DFT results

When an antiparallel bilayer of PtSe2 in AbC CbA stacking (at +2% biaxial strain, sites lettered from the bottom, anions in capitals) is calculated with DFT (LDA) (remark: not checked against measurements), the relative energy ΔE (reference: AbC AcB stacking) is 162.08 meV per unit cell and the spacing of the atomic planes bounding the van der Waals gap is 3.677 Å. We ran HSE06-D3(BJ) on r²SCAN+rVV10 geometries on an antiparallel HfS2 homobilayer with an interlayer registry midway between AbC AcB and AbC BaC (anion sites in capitals, lowest plane first, at a biaxial strain of +2%) (remark: not checked against measurements; sensitive to the layer spacing, which this method didn't relax) and found that its relative energy ΔE (reference: AbC AcB stacking) is 19.03 meV per unit cell. When an antiparallel bilayer of PtS2 in AbC CbA stacking (at +2% biaxial strain, sites lettered from the bottom, anions in capitals) is calculated with HSE06-D3(BJ) on r²SCAN+rVV10 geometries (remark: not checked against measurements; sensitive to the layer spacing, which this method didn't relax), the relative energy ΔE (reference: AbC AcB stacking) is 184.89 meV per unit cell. When an antiparallel SnS2 homobilayer with the stacking sequence AbC CbA (anion sites in capitals, lowest plane first, at a biaxial strain of +2%) is calculated with DFT (LDA) (remark: not checked against measurements), the relative energy ΔE (reference: AbC AcB stacking) is 91.23 meV per unit cell and the spacing of the atomic planes bounding the van der Waals gap is 3.675 Å.